ordered Sr0.5Ca2.5Zn2(1 1 0) surface in P4/mmm, 5.2 Å thick layer
functional: DFT (PBEsol)
specific surface energy: 0.6 J/m^2

La2O3 in R-3c
functional: MACE-MPA-0 (machine-learned potential)
Hill shear modulus: 37.63 GPa
VRH-averaged elastic modulus E: 100.2 GPa
C11: 186.6 GPa
C12: 102.2 GPa
C13: 65.40 GPa
C33: 107.6 GPa